DFT results

When Ba3Al2SnO8 [Cm] is calculated with PBE+U, the hole conductivity effective mass (directional harmonic mean) is 2.023 m_e.
We ran DFT (r2SCAN) on In4GaAlP6 [Cm] (+3% uniaxial strain along [100], other dimensions held) and found that its hole conductivity effective mass (directional harmonic mean) is 0.204 m_e.
When Pb2LaNbO6 [Pmm2] is calculated with r2SCAN+rVV10 (remark: doubtful), the hole conductivity effective mass (directional harmonic mean) is 0.919 m_e.
When AlSb [F-43m] (+1% biaxial strain in the (001) plane) is calculated with PW91, the hole conductivity effective mass (directional harmonic mean) is 0.164 m_e. Experiment gives unstrained AlSb (zincblende, F-43m) a hole mass of 0.4 m_e (300 K).
When ordered Ta1.5Nb0.5O5 [Cm] (+1.5% (100) biaxial strain) is calculated with RPBE (remark: doubtful), the hole conductivity effective mass (directional harmonic mean) is 2.087 m_e.
We ran DFT (PBE) on In2Ga4AlN7 [Imm2] and found that its hole conductivity effective mass (directional harmonic mean) is 0.385 m_e.
We ran GLLB-SC on CuPt-ordered InAlP2 [R3m] (-3.6% biaxial strain in the (0001) plane) and found that its hole conductivity effective mass (directional harmonic mean) is 0.312 m_e.
We ran PBE+D3 on 8H-SiC [P63mc] (-0.8% biaxial strain in the (0001) plane) and found that its hole conductivity effective mass (directional harmonic mean) is 0.751 m_e. In experiments on unstrained SiC (4H, P63mc), the hole mass is 1 m_e (density-of-states).
When cubic CaZrO3 [Pm-3m] is calculated with WC (remark: doubtful), the hole conductivity effective mass (directional harmonic mean) is 1.264 m_e.
When ordered Ga0.5Al0.5P0.375As0.625 [Pm] is calculated with DFT (PBEsol), the hole conductivity effective mass (directional harmonic mean) is 0.231 m_e.
When AlB3N3P [Pmm2] (at a pressure of 3 GPa) is calculated with DFT (LDA) (remark: doubtful), the hole conductivity effective mass (directional harmonic mean) is 0.464 m_e.
When LaYO3 [P3m1] (with the lattice vectors of LaScO3) is calculated with DFT (PBEsol) (remark: doubtful), the hole conductivity effective mass (directional harmonic mean) is 1.998 m_e.
When AlGaO3 [R3c] is calculated with WC, the hole conductivity effective mass (directional harmonic mean) is 1.484 m_e.
When Sr2TiSnO6 [Fm-3m] (uniaxially strained by +3% along [110]) is calculated with DFT (PBE), the hole conductivity effective mass (directional harmonic mean) is 1.112 m_e.
When ordered Ge1.5Si1.5N4 [Cc] (at a pressure of 5 GPa) is calculated with r2SCAN+D3(BJ) (remark: doubtful), the hole conductivity effective mass (directional harmonic mean) is 1.368 m_e.
When Cd3Zn3SeTe5 [Cm] is calculated with DFT (PBEsol), the hole conductivity effective mass (directional harmonic mean) is 0.131 m_e.